DFT results

Formula	Space group	Case	Theory	Remark	Result
Sb2S3	R-3c	at 1 GPa	r2SCAN	-	directional harmonic mean hole mass ⟨1/mh*⟩⁻¹ 0.671 mₑ; median photon energy hν for optical transitions 3.609 eV
SrLu₂HfO₆	R3̄, No. 148	+2% equibiaxial strain in (0001), other strain components zero	r2SCAN	doubtful	directional harmonic mean hole mass ⟨1/mh*⟩⁻¹ 3.320 mₑ
XeBr₂	I4/mmm, No. 139	-	rVV10	doubtful	directional harmonic mean hole mass ⟨1/mh*⟩⁻¹ 2.670 mₑ
InAl3P2SbAs	Cm	+1% biaxial strain in the (100) plane	r2SCAN	-	directional harmonic mean hole mass ⟨1/mh*⟩⁻¹ 0.252 mₑ; strain-induced change in total energy 2.360 meV/atom; avg. in-plane stress (+ = tension) 1.539 GPa
Mg₂HgZnTe₄	Pm, No. 6	-	r2SCAN	-	directional harmonic mean hole mass ⟨1/mh*⟩⁻¹ 0.218 mₑ
Zr3Pt4As4	I-42m	-	TASK	-	directional harmonic mean hole mass ⟨1/mh*⟩⁻¹ 0.263 mₑ
BeMg₂Te₂Se	Cm, No. 8	-	mBEEF	-	directional harmonic mean hole mass ⟨1/mh*⟩⁻¹ 0.540 mₑ
W2MoSe4Te2	P3m1	+1.5% biaxial strain in the (0001) plane, other dimensions held	TASK	-	directional harmonic mean hole mass ⟨1/mh*⟩⁻¹ 1.115 mₑ
MgCN₂	R3̄m, No. 166	-1.5% isotropic strain within the (112̄0) plane	mBJ	-	directional harmonic mean hole mass ⟨1/mh*⟩⁻¹ 1.332 mₑ
NaLiCa₂I₆	R3, No. 146	-	r2SCAN	-	directional harmonic mean hole mass ⟨1/mh*⟩⁻¹ 0.916 mₑ
Ag2BiScSe4	Amm2	-	r2SCAN	-	directional harmonic mean hole mass ⟨1/mh*⟩⁻¹ 0.985 mₑ; median photon energy hν for optical transitions 3.782 eV
SbNO₂F₆	Cmmm, No. 65	-	rev-vdW-DF2	doubtful	directional harmonic mean hole mass ⟨1/mh*⟩⁻¹ 4.532 mₑ